DFT results

boron at the coincidence-lattice interface between the (0001) face of Ru and the (001) face of TiN (one impurity atom per 1.01 nm², near-coincidence match of 16:11 surface cells, in-plane rotation 4.3°, misfit accommodated by straining TiN 3.1% and -0.2%) was studied in r²SCAN (remark: not checked against measurements; an idealized interface, with no sites tried inside the TiN), where its free surface segregation energy, bulk Ru interstitial site → TiN fracture surface (negative when surface-bound) equals 0.54 eV.

Within r2SCAN+rVV10, the Ru(0001)/double-layer graphene coincidence interface containing C (one solute per 0.82 nm² of interface, 13:16 surface-cell match, rotation angle 13.9°, graphene under -1% and -1% in-plane strain) (remark: not checked against measurements; an idealized interface, with no sites tried inside the graphene) is found to have a free-surface segregation energy from an interstitial site in bulk Ru (negative if bound) (solute on the graphene fracture surface) of 4.84 eV.